DFT results

DFT (PBEsol) run on MgZrAuPd [F-43m] finished: ΔHf = -0.65 eV/atom
r2SCAN meta-GGA run on PbCdSn2Te2Se2 [Pmmm] finished: ΔHf = -0.40 eV/atom
SCAN run on BaHgS2 [R-3m] (remark: doubtful: it includes the strain energy of another functional's geometry) finished: ΔHf = -1.33 eV/atom
WC run on AgIn5 [P4/mmm] (remark: doubtful: it includes the strain energy of another functional's geometry) finished: ΔHf = 0.01 eV/atom
PBEsol+D3 run on CuCNS [P63mc] finished: ΔHf = 0.21 eV/atom
r2SCAN+rVV10 run on Ca4NSbTe [Cmcm] finished: ΔHf = -1.48 eV/atom
r2SCAN meta-GGA run on AuCuInGaTe3Se [P1] finished: ΔHf = -0.35 eV/atom
r2SCAN meta-GGA run on Zr2Ir3Cd2 [R-3m] finished: ΔHf = -0.59 eV/atom
DFT (PBEsol) run on Sc2NiAg [Fm-3m] finished: ΔHf = -0.35 eV/atom
PET-OMat-S (machine-learned potential) run on MgSn5 [P-62m] finished: ΔHf = 0.00 eV/atom
DFT (PBEsol) run on BaCuZnGa2 [I-4m2] finished: ΔHf = -0.28 eV/atom
BEEF-vdW run on Zn2SnSiAs3P [P1] finished: ΔHf = -0.19 eV/atom
r2SCAN+rVV10 run on Ag2WSe4 [I-42m] finished: ΔHf = -0.23 eV/atom
DFT (PBEsol) run on YGe2NbO8 [I-4m2] finished: ΔHf = -2.38 eV/atom
RPA@r2SCAN run on lithium metaborate [C2/c] finished: ΔHf = -2.51 eV/atom; vs measured: LiBO2 (P21/c): formation enthalpy -246.7 kcal/mol, or -2.674 eV/atom (298 K)
DFT (PBEsol) run on Ta2AuAl [I4/mmm] finished: ΔHf = -0.25 eV/atom
rVV10 run on ZrTi2Se3H3I3 [Cm] finished: ΔHf = -0.89 eV/atom
PET-MAD-S 1.6 (machine-learned potential) run on KAgTe [P-6m2] finished: ΔHf = -0.78 eV/atom
PET-OMat-S (machine-learned potential) run on Ca2YLuCo4Ge4 [C2/m] finished: ΔHf = -0.45 eV/atom
rSCAN run on Ti2Pt2GePb [R3m] finished: ΔHf = -0.76 eV/atom
DFT (PBEsol) run on Pb3SnS2Se2 [Cmmm] finished: ΔHf = -0.52 eV/atom
OFR2 run on Zr2Nb2CN3 [P4mm] (remark: doubtful: it includes the strain energy of another functional's geometry) finished: ΔHf = -1.46 eV/atom
vdW-DF2 run on ordered Ba0.5Sr0.5O4 [C2] finished: ΔHf = -1.53 eV/atom
HSE06 hybrid DFT run on RbK2InCl4 [P2/m] finished: ΔHf = -1.77 eV/atom